Sn₂PtSSe₅, ultrathin sheet by PBE (remark: doubtful) => electron affinity 4.56 eV
CdTiO₂Se (P4/mmm) by RPBE => volume 16.6 Å³ per atom
CuInO₂ (P4mm) by PBE+D3(BJ) => density of states within about 0.2 eV of the Fermi level 0.301 states/eV per atom, mean Fermi velocity 5.561 10⁵ m/s
Pb3ZrTi2O9 (Cmmm), at 4 GPa by r2SCAN => longest distance from O to its first shell of neighbours 2.083 Å, change in volume -2.218 %
NiO (R-3m), +3% uniaxial strain along [11-20] by mBJ => magnetic moment 0.00 μB per atom
Na₂H₂OTe (Pm) by HSE06@PBE => calculated smallest direct gap 2.513 eV
MgZnSi2O6 (Cm) by PET-OMat-S (machine-learned potential) => volume 10.7 Å³ per atom
ScGe₂InTe₅ (P3m1) by LAK (remark: doubtful: it includes the strain energy of another functional's geometry) => formation energy -0.36 eV per atom